* monoclinic As2 B3 In1 P1 Sb1 in Pm, monoclinic: r2SCAN mean distance from the B site to its 4 nearest neighbours 2.198 Å
* Ag2B2SeTe3 in C2: r2SCAN mean distance from the B site to its 4 nearest neighbours 2.250 Å
* In3BP3As in Cm: r2SCAN mean distance from the B site to its 4 nearest neighbours 2.136 Å
* B3AlSb4 in Pm: r2SCAN mean distance from the B site to its 4 nearest neighbours 2.331 Å
* B2Al2PSb2As in C2: HSE06 mean distance from the B site to its 4 nearest neighbours 2.227 Å